crystal	symmetry	case	theory	RPA-corrected E_f(V_Te) [eV]
sodium indium telluride (NaInTe2)	I4/mcm	neutral tellurium monovacancy	r²SCAN+rVV10 with the RPA's correction	2.14